Simulation summary

Q: What does DFT-HSE06 give for a (001) film of ordered Hf₀.₅Ti₀.₅O₂ (about 7 Å thick (on the ordered crystal's own axes), with Te for the outermost O)?
A: The calculated minimum direct band gap is 1.316 eV.

Q: What does r2SCAN+rVV10 give for a gold substitutional on copper (Au_Cu) (next to 8 Al, 5 Cu and 1 Ir) in IrCu₅Al₆ (space group Pmmm, orthorhombic) (1 in 10)?
A: The average DOS within approximately ±0.4 eV of the Fermi level is 0.217 states/eV per atom.

Q: What does r2SCAN+SOC give for the (110) surface of ThSiO4 (space group I41/amd) (7.6 Å film)?
A: The IP is 7.2 eV.

Q: What does DFT-PBE give for the TaWN₂ (100) surface (space group Imm2, orthorhombic) (4.4 Å film)?
A: The mean nearest-neighbour (NN) spacing is 2.108 Å, the film thickness measured between the outermost atomic centers is 2.781 Å and the shortest interatomic distance is 2.079 Å.

Task: estimate the DFT-r2SCAN result for the (0001) surface of Tl6TeO6 (space group R-3) (11.2 Å film).
Answer: EA 2.6 eV

Experiment gives Nb3Al (Pm-3n) a band gap of 0 eV (a metal, no gap).
Q: What does DFT-PBE give for A15 triniobium aluminide?
A: The calculated Eg is 0.0 eV.

In experiments on bulk HfO2 (monoclinic, P21/c), the band gap is 5.7 eV.
Q: What does DFT-PBEsol give for the monoclinic hafnium dioxide (001) surface (13.2 Å film)?
A: The calculated Eg is 3.7 eV.

Q: What does rev-vdW-DF2 give for Ge₂Sc₂Te₅ (space group P3̄m1, trigonal)?
A: The lattice constant a is 4.168 Å and the c lattice constant is 17.07 Å.

Task: estimate the DFT-r2SCAN result for Ba substituting for La (next to 2 C) in La6In2CO (space group P4/mmm) (16.7% Ba).
Answer: average DOS within approximately ±0.4 eV of the Fermi level 0.579 states/eV per atom

Measurements on MoTe2 (P63/mmc) find an ionisation energy of 4.9 eV ((0001) face, photoemission).
Q: What does HSE06@PBE give for a sheet of 2H-molybdenum(IV) telluride (2 layers)?
A: The IP is 4.9 eV.

Q: What does DFT-PBEsol give for a sulfur substitutional on phosphorus (S_P) in Pd₃In₂PCl (space group R3m, rhombohedral) (1 in 4)?
A: The lattice constant a is 5.715 Å, the c lattice constant is 13.81 Å, the doped-site bond distance d_avg, averaged over the 3 nearest neighbours is 2.302 Å and the relative change in mean atomic volume is 0.318 %.

Q: What does DFT-PBEsol give for the Mo₂Ga₅ (100) surface (space group P4/mbm, tetragonal) (13.7 Å film)?
A: The average DOS within approximately ±0.2 eV of the Fermi level is 0.570 states/eV per atom.